Simulation summary

Task: estimate the DFT (PBEsol) result for TiRh₂Cu (P4/mmm, #123).
Answer: elastic constant C13 194.1 GPa, elastic constant C33 293.8 GPa, elastic constant C44 128.8 GPa, Drude plasma energy (mean over directions) 3.982 eV, Drude plasma energy (in the basal plane) 4.308 eV and Drude plasma energy (along c) 3.233 eV